DFT results

formula, case, method, remark, ¹⁷O C_Q [MHz]
amorphous In-Ga-Zn oxide (In:Ga:Zn = 3:1:2), "O atom (bonded to 3 In; to 4 In without the defect; 3.61 Å from the defect) at an O vacancy with one H 2.0 Å away (charge -1; as H on metal; the missing O was bonded to 3 In; the metals nearest to the vacant site are In at 1.7 Å, In at 1.7 Å, In at 2.2 Å, Ga at 3.6 Å and Ga at 3.6 Å)", HSE06 on r2SCAN geometries, "such values missed their lab check; a learned potential made the glass; metals trap two of the electrons, and in HSE06 such forms are almost never as stable as charge +1", 3.38